Compound; System; Theory; Remark; Log10 of the uptake rate on W(110) over that on SiO2 (150 °C); Log10 of the uptake rate on W(110) over that on SiO2 (250 °C); Log10 of the uptake rate on W(110) over that on SiO2 (350 °C)
pristine W(110) compared to a-SiO2 with a surface OH density of 4.1 per nm²; "initial uptake of (cyclopentadienyl)tris(dimethylamido)hafnium after the inhibitor 3-hexyne (100 Pa; a layer with a one-molecule gap in each cell wherever it stays), precursor gas at 10 Pa"; transition-state theory on rev-vdW-DF2//r2SCAN+rVV10 (no better than guessing on published processes); "this method missed its lab check on sticking probabilities; first steps on ideal surfaces, not a film's selectivity; one patch of a glass that a learned potential made; the slab has a lower form; this approach missed its lab check on selectivity; uptake on W(110) is rough"; -11.0; -11.0; -10.9